{"compound": "Ta2RhRu", "space_group": "P4/mmm", "method": "r²SCAN", "ρ_0 × λ (∥ c) [10⁻¹⁶ Ω m²]": 8.582}
{"compound": "K₂Li₂MgZnTe₄", "space_group": "Cm", "method": "GGA-PBEsol", "m_e* [mₑ]": 0.18}
{"compound": "CuAuIn₂S₄", "space_group": "I4̄", "method": "GGA-PBEsol", "formation energy per atom [eV/atom]": -0.40}
{"compound": "RbNa4CuO2Se", "space_group": "P4/mmm", "system": "on the lattice of KNa4CuO2Se", "method": "HSE12", "theoretical minimum direct band gap [eV]": 3.094}
{"compound": "Hf₃TaCN₃", "space_group": "Pm3̄m", "system": "lattice parameters set to Hf₃ZrCN₃ values", "method": "AM05", "density of electronic states g(E) within roughly 0.2 eV on either side of the Fermi level [states/eV per atom]": 0.302}
{"compound": "Mg₂ScWS₆", "space_group": "R3", "method": "HSE", "remark": "doubtful: the run may have ended in a false, metastable or unconverged electronic or spin state", "density of electronic states g(E) within roughly 0.4 eV on either side of the Fermi level [states/eV per atom]": 0.344}
{"compound": "zinc-blende beryllium selenide", "method": "GGA-PBEsol", "B_0 [GPa]": 80, "expt.": "bulk modulus 92.2 GPa"}
{"compound": "Ta₃InB", "space_group": "Pm3̄m", "system": "lattice parameters set to Zr₃InB values", "method": "LDA", "density of electronic states g(E) within roughly 0.2 eV on either side of the Fermi level [states/eV per atom]": 1.246}